CeAsO4F in Pnma, no. 62 / r2SCAN / energy separation between the two highest valence bands: 0.10 eV
C21H21ClO3Sn in R3, no. 146 / r2SCAN+rVV10 / energy separation between the two highest valence bands: 0.00 eV
C9H12N2O5 in P21 / r2SCAN+rVV10 / energy separation between the two highest valence bands: 0.00 eV
BaSrLaNbO6 in P222 / r2SCAN / energy separation between the two highest valence bands: 0.00 eV